Computed values

When V5W3O20 (P-1, no. 2) is calculated with r2SCAN+U shifted to the HSE06 gap, the real part of the refractive index at 589 nm with the electric field 10° off the b axis is 2.38, the 589 nm refractive index along an indicatrix axis inclined at 26° to a is 2.70 and the refractive index at 589 nm at 45° to the c axis is 3.12.